[r2SCAN] CuAl2-type dimolybdenum boride, +0.5% [001] uniaxial strain: density of states within about 0.2 eV of the Fermi energy = 0.640 states/eV per atom, strain energy = 0.352 meV/atom, uniaxial tensile stress (negative in compression) = 1.788 GPa
[OFR2] VPd7 (Fm-3m): density of states within about 0.2 eV of the Fermi energy = 1.480 states/eV per atom, spin polarisation near the Fermi level = 38.17 %, maximum site-projected spin moment = 1.813 Bohr magnetons
[PBEsol] tetragonal TaRu4Al3 (P4/mmm, No. 123): density of states within about 0.2 eV of the Fermi energy = 0.532 states/eV per atom, Hill shear modulus = 122.1 GPa, isotropic Young's modulus in the Voigt–Reuss–Hill (VRH) scheme = 312.8 GPa, elastic constant C11 = 409.2 GPa, elastic constant C12 = 145.1 GPa, elastic constant C13 = 158.0 GPa
[OFR2] cubic Pd6Cu2B (Fm-3m, No. 225), (001) plane strained biaxially by +3%, remaining dimensions unchanged: density of states within about 0.2 eV of the Fermi energy = 0.551 states/eV per atom
[PBEsol] Fe2Pt (P-3m1): density of states within about 0.2 eV of the Fermi energy = 1.226 states/eV per atom, spin polarisation near the Fermi level = -75.98 %, maximum site-projected spin moment = 2.806 Bohr magnetons
[PBEsol] GdPd2Ga3 (P6/mmm): density of states within about 0.2 eV of the Fermi energy = 0.404 states/eV per atom, spin polarisation near the Fermi level = -11.17 %, maximum site-projected spin moment = 6.990 Bohr magnetons
[v2-sregTM] orthorhombic MoWCo4Ni2 (Cmmm, No. 65), (010) plane strained biaxially by -1.2%: density of states within about 0.2 eV of the Fermi energy = 1.105 states/eV per atom
[WC] AuSnSb (C2): density of states within about 0.2 eV of the Fermi energy = 0.102 states/eV per atom
[HSE06] orthorhombic MoAg2 (Immm, No. 71): density of states within about 0.2 eV of the Fermi energy = 0.580 states/eV per atom, spin polarisation near the Fermi level = 21.97 %
[MS1] TaNbWMo (F-43m): density of states within about 0.2 eV of the Fermi energy = 0.595 states/eV per atom, average Fermi velocity = 7.915 10⁵ m/s
[HSE06] orthorhombic Ru3Ga2B2 (Cmmm, No. 65): density of states within about 0.2 eV of the Fermi energy = 0.249 states/eV per atom, Hill shear modulus = 74.10 GPa, isotropic Young's modulus in the Voigt–Reuss–Hill (VRH) scheme = 202.8 GPa, Poisson's ratio (Voigt–Reuss–Hill average) = 0.368, longitudinal acoustic velocity (polycrystalline average) = 6.009 km/s, S-wave velocity of the polycrystalline material = 2.745 km/s
[vdW-DF3-opt1] CrB-type ScSi (Cmcm), +3% biaxial strain in the (100) plane, other dimensions held: density of states within about 0.2 eV of the Fermi energy = 0.598 states/eV per atom, average Fermi velocity = 3.863 10⁵ m/s
[LDA] orthorhombic CaIrSn2 (Cmcm, No. 63), shear strain of +1.5% between the [010] and [001] directions: density of states within about 0.2 eV of the Fermi energy = 0.392 states/eV per atom
[PBEsol] hexagonal Mg4Pt2GaPb (P-6m2, No. 187): density of states within about 0.2 eV of the Fermi energy = 0.212 states/eV per atom
[PBEsol] CsCl-type cobalt monosilicide (Pm-3m, No. 221), -1% [111] uniaxial strain: density of states within about 0.2 eV of the Fermi energy = 0.900 states/eV per atom, average Fermi velocity = 2.449 10⁵ m/s, spin polarisation near the Fermi level = -53.97 %, maximum site-projected spin moment = 0.466 Bohr magnetons, strain energy = 0.751 meV/atom, uniaxial tensile stress (negative in compression) = -2.230 GPa
[SG4] tetragonal CrCu2 (I4/mmm, No. 139) (remark: not the ground state; doubtful): density of states within about 0.2 eV of the Fermi energy = 0.830 states/eV per atom, average Fermi velocity = 3.455 10⁵ m/s, Hill shear modulus = 58.72 GPa, isotropic Young's modulus in the Voigt–Reuss–Hill (VRH) scheme = 160.4 GPa, elastic constant C11 = 378.7 GPa, elastic constant C12 = 76.11 GPa